Calculated properties

Crystal & Space group & System & Theory & Formation energy per atom [eV atom⁻¹] & expt. \\
\hline
BaTa2O6 & Fm-3m & - & r2SCAN meta-GGA & -3.21 & - \\
Li$_2$CdGeO$_4$ & I$\bar{4}$2m, tetragonal & - & r2SCAN meta-GGA & -1.92 & - \\
LiYMo$_6$Se$_8$ & P1, triclinic & - & r2SCAN meta-GGA & -0.90 & - \\
Ta$_5$Ge$_3$ & P4mm, tetragonal & - & r2SCAN meta-GGA & -0.19 & - \\
Ca$_3$CdZnAs$_2$S$_2$ & R3m, rhombohedral & - & r²SCAN+rVV10 & -1.49 & - \\
Mg$_5$CdSn$_6$As$_{12}$ & I$\bar{4}$, tetragonal & - & r2SCAN meta-GGA & -0.37 & - \\
PdAl16Ti7O40 & Pmm2 & - & HSE06 hybrid DFT & -3.00 & - \\
CuNbSe2 & Pnnm & - & r²SCAN+rVV10 & -0.72 & - \\
TiF4 & P1 & - & r²SCAN+U+rVV10 & -3.53 & TiF4 (amorphous): formation enthalpy -1649.3 kJ/mol (298 K) \\
LuMnVO$_4$ & P4$_1$22, tetragonal & - & r2SCAN meta-GGA & -2.84 & - \\
Fe$_2$O$_3$ & Cmcm, orthorhombic & - & r2SCAN meta-GGA & -1.59 & Fe2O3 (haematite, R-3c): formation enthalpy -824.2 kJ/mol, or -1.708 eV/atom (298.15 K) \\
TiVB2C & R-3m & - & r2SCAN meta-GGA & -0.88 & - \\
ordered Zr$_{0.5}$Ti$_{0.5}$O$_2$ & P2/c, monoclinic & - & r2SCAN meta-GGA & -3.53 & ZrTiO4 (Pbcn): formation enthalpy -2024.1 kJ/mol (298 K) \\
AgAsS2 & P-1 & no spin & r²SCAN+rVV10 & -0.14 & - \\
Rb$_2$HgH$_4$ & P2$_1$/m, monoclinic & - & r2SCAN meta-GGA & -0.16 & - \\
YHf$_6$N$_9$ & R$\bar{3}$, rhombohedral & - & GGA-PBEsol & -1.71 & - \\